Crystal & Symmetry & Case & Functional & Remark & Result \\
\hline
TlFeCl$_6$ & R$\bar{3}$ & 120° spin spiral & PBEsol & - & largest spin moment on one atom 3.697 μB; energy relative to the parallel start -44.47 meV per Fe atom \\
Hf3VTe8 & R-3m & - & HSE06+D3(BJ) & doubtful & largest spin moment on one atom 1.895 μB \\
Ca$_2$Co$_2$CuO$_5$ & Amm2 & +2% (001) biaxial strain, out-of-plane dimension fixed & PBEsol & - & largest spin moment on one atom 1.687 μB; energy relative to the unstrained cell 5.865 meV/atom; mean in-plane stress, positive in tension 4.136 GPa \\
C$_4$H$_{12}$CuN$_2$O$_4$ & P2$_1$/c & - & HSE06+D3 & - & largest spin moment on one atom 0.691 μB \\